First-principles data

| Crystal | Case | Functional | Shortest H–Ir bond length between adsorbate and surface [Å] |
|---|---|---|---|
| atomic H adsorbed on Ir(211) precovered with 2.2 hfac per nm² | 1.82 nm² cell, hfac: hexafluoroacetylacetonate | rev-vdW-DF2 | 1.75 |